When rutile TiO2 with 2 Sc for Ti and 2 Sb for Ti in 8 formula units (lowest arrangement found, stress-free, space group C2/m, the ideal rutile cell's axes a ≤ b) is calculated with LDA (remark: the same calculation in PBEsol on the r2SCAN+rVV10 structure missed its lab check), the optical dielectric constant ε<sub>opt</sub> (E ∥ a) is 5.68, the clamped-ion permittivity along the b axis is 5.68 and the ε^∞_cc is 6.36. When a Si-site vacancy (V<sub>Si</sub>) in zincblende Si<sub>0.5</sub>Ge<sub>0.5</sub> (ordered compound, not a random alloy, M<sub>tot</sub>(q = -2) = 2 μB, M<sub>tot</sub>(q = -3) = 1 μB) is calculated with HISS (remark: the spin is unsure; one charge would lose its carrier to a band; this method missed its lab check), the charge-state transition level (2−/3−) referenced to the VBM is 1.37 eV and the charge-state transition level (2−/3−) under the CBM is -0.02 eV. We ran r2SCAN on a Ge–F defect pair (Ge<sub>Si</sub>–F<sub>i</sub>) in elemental silicon (charge +1, C1 but nearly Cs symmetry, local vibrational mode: the only one, an asymmetric Si-F-Si stretch) and found that its mode kinetic energy fraction on the defect F is 0.81, its higher of the kinetic energy distribution (KED) fractions for the 2 silicon atoms 1.75 Å from the defect's fluorine is 0.08, its lower of the kinetic energy distribution (KED) fractions for the 2 silicon atoms 1.75 Å from the defect's fluorine is 0.07 and its angle between ⟨111⟩ and the displacement of the defect F atom is 1 deg. We ran HSE06 on Mg_In-H complex near the a-Al<sub>2</sub>O<sub>3</sub>/a-In<sub>3</sub>GaZn<sub>2</sub>O<sub>8</sub> interface (depth in a-In<sub>3</sub>GaZn<sub>2</sub>O<sub>8</sub> = 2.4 Å, relative to interface 1) (remark: one site in one model; shallow levels aren't counted) and found that its thermodynamically stable charge state with E<sub>F</sub> at the valence band maximum of amorphous In<sub>3</sub>GaZn<sub>2</sub>O<sub>8</sub> is 2 e and its stable defect charge for the Fermi level at the bottom of the conduction band of amorphous In<sub>3</sub>GaZn<sub>2</sub>O<sub>8</sub> is 0.00 e. We ran DD-r2SCAN on an Ir interstitial defect (Ir<sub>i</sub>) in monoclinic hafnium dioxide (P2<sub>1</sub>/c) (N↑ − N↓ equivalent to 0 μB at q = +3 and 1 μB at q = +2) (remark: a lower electronic state was found; such values missed their lab check) and found that its E<sub>rel</sub> (q = +3, from the q = +2 geometry) is 1.98 eV, its HR factor, q = +3, starting at the q = +2 geometry is 48, its effective vibrational energy ħΩ of the charge +3 state along the +3/+2 configuration coordinate is 38 meV, its E<sub>rel</sub> (q = +2, from the q = +3 geometry) is 2.67 eV, its HR factor, q = +2, starting at the q = +3 geometry is 67 and its effective vibrational energy ħΩ of the charge +2 state along the +3/+2 configuration coordinate is 38 meV. We ran rev-vdW-DF2//r2SCAN+rVV10 on the reaction Mo(PhEt)2 → Mo(PhEt)* + PhEt (Mo(PhEt)2 = bis(ethylbenzene)molybdenum) on hydroxylated monoclinic ZrO<sub>2</sub> (-111) surface with a bridging OH density of 4.5 nm⁻² (1.33 nm² periodic slab model) (remark: not checked against measurements) and found that its E(separated products) − E(separated reactants) is 0.10 eV. We ran rev-vdW-DF2 on Cl(ads) on the Pd (111) facet (Cl coverage 1.7 atoms/nm², lowest-energy site) (remark: this method missed its lab check on pure metals) and found that its adsorption energy (Cl taken from gaseous HCl minus ½ H2, negative if exothermic) is -1.01 eV. We ran PBEsol on the band of the antisymmetric N-C stretch of CH3 bonded to N (mixed with the skeletal bend at Hf bonded to three N and three Ru; one mode per cell) at the reacting site after the step Hf(NMe2)4 → Hf(NMe2)3* + NMe2* on clean Ru(0001) surface (slab model with a cell area of 1.0 nm²) (remark: the product may have lower forms) and found that its average interatomic distance in the bonds that stretch is 1.443 Å. We ran ωB97M-V//ωB97X-D3(BJ) on dissociative ionization of gaseous TiF<sub>4</sub>(NH<sub>3</sub>) to TiF<sub>4</sub>⁺ + NH<sub>3</sub> + 2e⁻ by electron impact (remark: not checked against measurements) and found that its thermochemical onset at 0 K is 15.13 eV. We ran r2SCAN+rVV10 on monoclinic (P21/c) ZrO2 with Mg on 3.12% of the cation sites and Nb on 6.25% of the cation sites (stress-free, one quasi-random Zr29Nb2MgO64 cell) and found that its average clamped static dielectric constant is 20.7, its lowest eigenvalue of the clamped static dielectric tensor is 16.6, its intermediate principal static dielectric constant (strain-clamped) is 21.9 and its maximum principal value of the clamped static dielectric tensor (constant strain) is 23.5. When Al on Ga's site next to N on O's site in InGaZnO4 (P2/m) (with its cations ordered, in its lowest form at each charge) is calculated with HSE06 (remark: the pair may not be bound; not checked against measurements), the lowest of the three principal elastic dipole components, charge -1, Fermi level pinned to the VBM (positive = lattice dilation) is -3.0 eV, the middle eigenvalue of the elastic dipole tensor, charge state -1, E<sub>F</sub> at the valence band maximum (positive for lattice expansion) is -2.0 eV and the highest elastic dipole principal value for the defect with charge -1, Fermi level at the top of the valence band (expansion positive) is 0.0 eV. We ran PBEsol on Ru_3/TiN(100) (clean surface) (without surface reaction) (remark: the same calculation in r2SCAN+rVV10 missed its lab check) and found that its energy of the heaped or upright form less the flat-lying form is 1.07 eV. When the reaction O-H* + RuCp2 → O-Ru(C5H5)* + CpH (RuCp2 = bis(cyclopentadienyl)ruthenium) on a-Ta<sub>2</sub>O<sub>5</sub> slab with 4.7 surface OH per nm² (at a gas pressure of 10 Pa, in a 1.27 nm² simulation cell) is calculated with transition-state theory on rev-vdW-DF2//r2SCAN+rVV10 (remark: this method missed its lab check on sticking probabilities; one patch of a glass that a learned potential made; the slab has a lower form), the log10 of the site-normalized net reaction rate in s⁻¹ at 150 °C, with competing channels neglected is -10.5, the log10 of the site-normalized net reaction rate in s⁻¹ at 250 °C, with competing channels neglected is -7.6, the log10 of the site-normalized net reaction rate in s⁻¹ at 350 °C, with competing channels neglected is -5.7 and the log10 of the site-normalized net reaction rate in s⁻¹ at 450 °C, with competing channels neglected is -4.4. We ran r2SCAN on a Ga atom (bonded to 4 O; 3.30 Å from the defect) at an O vacancy (charge +2; the missing O was bonded to 2 In and 2 Zn; nearest metals Zn at 2.1 Å, In at 2.4 Å, In at 2.5 Å, Zn at 2.5 Å and In at 3.2 Å) in amorphous phase of In-Ga-Zn-O with 3:1:2 cation stoichiometry (remark: such values missed their lab check; a learned potential made the glass; the sign means little, as η is near 1) and found that its ⁷¹Ga QCC (C_Q) is -13.5 MHz and its asymmetry parameter η of the electric field gradient tensor is 0.91. When the gas-phase dissociative ionization e⁻ + SiCl(OSiH3) → SiCl + SiH3O⁺ (rearranged) + 2 e⁻ is calculated with CCSD(T)//ωB97X-D3(BJ) (remark: not checked against measurements), the thermochemical onset at 0 K is 11.68 eV. When Sn on La's site in hexagonal La2O3 (P-3m1) (with the pure elements as reservoirs) is calculated with r2SCAN with HSE06 band edges (remark: not checked against measurements), the formation energy with the Fermi level at midgap is 5.66 eV and the ground-state defect charge for E<sub>F</sub> − E<sub>V</sub> = E<sub>g</sub>/2 is 1 e.